Task: estimate the PBE+D4 result for a sheet of Ga4Se3S (remark: doubtful: it includes the strain energy of another functional's geometry).
Answer: mixing enthalpy ΔH_mix with respect to GaSe and GaS in the same 2D structure 4.799 meV per atom